First-principles data

gas-phase dissociation Hf(NH2)3(NMe2) → Hf(NH2)3 + NMe2
functional: r²SCAN-D4//ωB97X-D3(BJ)
remark: not checked against measurements
energy required to break the bond at T = 0 K: 3.78 eV

reaction InH$_2$(OH)(g) + e⁻ → InH$_2$⁻(g) + OH(g)
functional: ωB97M-V//ωB97X-D3(BJ)
remark: not checked against measurements
0 K thermochemical limit for the reaction: 2.57 eV